DFT results

formula, space group, system, functional, remark, result
ordered Sn0.5Ge0.5 (001) surface, Pmma, "18.5 Å slab, dangling bonds saturated with H", DFT (LDA), -, density of states within about 0.2 eV of the Fermi energy 0.046 states/eV per atom; surface energy referenced to the bulk and molecular H2 0.519 J m-2
YbAl2Ge2, -, "(0001)-oriented slab, approximately 14 Å thick, with Ga on the outermost Al sites", hybrid DFT (HSE06), -, calculated bandgap 0.00 eV
InGaBAs3, P1, "neutral point defect In_{Ga} (site 1 of 2), supercell size: 24 atoms", DFT (r2SCAN), -, average outward displacement of the defect's nearest neighbors 0.095 angstrom; maximum host-atom displacement 0.106 angstrom
Tl6Cd2BiSb, Pm, -, hybrid DFT (HSE06), -, calculated bandgap 0.00 eV
ScInAl (11-20) surface, P-6m2, thickness t = 9.3 Å, hybrid DFT (HSE06), -, E_vac − EF 4.08 eV
Ti4Fe2As3, -, "(010)-oriented slab, t_film ≈ 11 Å, surface ∥ parent {10-10}_hex, Hf replacing the outermost Ti", hybrid DFT (HSE06), doubtful, E_vac − EF 3.70 eV
NiAs-type MgSe, P63/mmc, -, DFT (r2SCAN), -, unit cell dimension a 3.846 angstrom; c-axis lattice parameter 6.416 angstrom
La4Sc, I4/mmm, -, DFT (r2SCAN), -, unit cell dimension a 3.720 angstrom; c-axis lattice parameter 24.86 angstrom; mass per unit volume 5.798 g/cc; mean NN distance 3.553 angstrom; shortest interatomic distance d_min 3.472 angstrom
ordered Ga0.75Al0.25P, C2221, "point defect Si_{Ga} (site 1 of 2), 1-in-12 replacement", hybrid DFT (HSE06), -, calculated widest DOS gap near the Fermi level EF 2.143 eV; calculated gap between the highest occupied and lowest unoccupied levels 0.000 eV
La2GaTe (11-20) surface, R-3m, thickness t = 6.5 Å, DFT-PBEsol, -, surface energy σ 0.88 J m-2
MgTi3O6, -, "(11-20)-oriented slab, ~8 Å thick, indexed on the ordered crystal's axes, outermost O replaced by Se", DFT-PBEsol, -, mean NN distance 2.035 angstrom; thickness d from the bottommost to the topmost atom 8.828 angstrom; nearest-neighbor distance between a substituted site and the rest of the film 2.429 angstrom
VNiGa (11-20) surface, P63/mmc, thickness t = 8.2 Å, HSE03, doubtful: it includes the strain energy of another functional's geometry, surface energy σ 1.87 J m-2
TiFe2Al, P4/mmm, "neutral O interstitial, 32-atom cell, from the pure elements", DFT-PBEsol, -, defect formation enthalpy ΔHf -1.90 eV
Sr3BiS4 (100) surface, I4/mmm, thickness t = 9.0 Å, r2SCAN+SOC, doubtful: it includes the strain energy of another functional's geometry, surface energy σ 0.37 J m-2
SnGe2SiTe2S6, P1, -, DFT (r2SCAN), -, electron band mass 0.84 m₀
thallium iodate, R3m, "neutral point defect I_{Tl}, supercell size: 45 atoms", TASK, -, net magnetic moment of the simulation cell (spin only) 1.994 μ_B; largest atomic spin magnetic moment 1.090 μ_B